Computed values

TASK run on SeSn2Te (Pmn2_1), +2.4% uniaxial strain parallel to [100] finished: mean electron mass = 0.23 electron masses
PBEsol+D3(BJ) run on C22H32S4 (P-1) finished: mean electron mass = 2.67 electron masses